{"compound": "Zr-site Co in free-standing 1T-ZrSe2 single layer", "method": "HSE06 hybrid DFT", "remark": "a charge is only barely stable", "highest stable charge state [e]": 0.00, "lowest stable charge state [e]": -2}
{"compound": "BN", "space_group": "F-43m", "system": "Mg–Si complex (MgB–SiB), charge +1, spin 1/2, about Cs symmetry, nucleus: Mg with 4 N at 1.82 to 1.85 Å, part of the defect, 1.84 Å from the atom with the most spin", "method": "HSE06 hybrid DFT", "²⁵Mg NQCC [MHz]": 13.1, "quadrupole asymmetry parameter": 0.59, "Voronoi spin population of the atom [electrons]": 0.031, "Ns↑ − Ns↓ in the atom's PAW sphere [electrons]": -0.001, "p-projected spin magnetization within the atom's PAW sphere [electrons]": 0.019, "Nd↑ − Nd↓ in the atom's PAW sphere [electrons]": 0.010}
{"compound": "gas-phase dissociative electron attachment e⁻ + ZrCl3(dmae) → ZrCl2(dmae) + Cl⁻", "system": "dmae: 2-dimethylaminoethoxo", "method": "r2SCAN-D4//ωB97X-D3(BJ)", "remark": "not checked against measurements", "0 K thermochemical threshold energy [eV]": 1.40}
{"compound": "hafnon (HfSiO4)", "system": "N–Ti complex (NO–TiHf), charge +1, atom: O with 1 N at 1.51 Å, 1 Si at 1.73 Å and 1 Ti at 2.05 Å, 1.5 Å from the defect", "method": "r2SCAN meta-GGA", "ground-state Bader charge of O [e]": -1.04, "change in O Bader charge relative to the perfect crystal [e]": 0.44}
{"compound": "bare Mo(110) surface", "system": "C atom (bonded to 3 H and C; C-C 1.51 Å; one of 3 alike) of intact adsorbed Hf(OEt)4, coverage 0.65 per nm²", "method": "r2SCAN ΔSCF on r2SCAN+rVV10 geometries", "remark": "its lab check passed, but had no case like this; a charge-transfer final state, so the main line may lie higher", "C 1s BE (vs. EF, one-point calibration to experiment) [eV]": 285.37}
{"compound": "sapphire (Al2O3)", "system": "Mg–Y complex (MgAl–YAl), charge +2, spin 3/2, about C1 symmetry, nucleus: O with 3 Al at 1.87 to 2.02 Å, 4.75 Å from the atom with the most spin", "method": "r2SCAN on HSE06 geometries", "remark": "in a test radical the isotropic part was over 25% off the all-electron value", "¹⁷O A_iso [MHz]": -24.8, "uniaxial hyperfine constant b of the oxygen-17 nucleus (A∥ = a + 2b) [MHz]": -30.6}
{"compound": "bond-breaking step HCOOH* → CHOH* + oxygen adatom on ruthenium (0001) with a preadsorbed PF3 density of 2.9 nm⁻²", "system": "1.02 nm² cell", "method": "harmonic transition-state theory on RPBE//rev-vdW-DF2", "remark": "an adsorbed state may be short-lived", "log10 kb (s⁻¹ per site, unit coverages) at 300 °C": 4.2}
{"compound": "InGaZnO4 (amorphous, quench rate = 3 K/ps)", "system": "In atom (bonded to 6 O; 2.86 Å from the defect) at interstitial H (charge +1; as a hydroxyl; nearest metals Ga at 2.4 Å, Zn at 2.5 Å, In at 2.9 Å, Zn at 3.0 Å and Ga at 3.3 Å)", "method": "LAK on r2SCAN geometries", "remark": "such values missed their lab check, which had only other elements; a learned potential made the glass", "nuclear quadrupole interaction constant C_Q(¹¹⁵In) [MHz]": 193}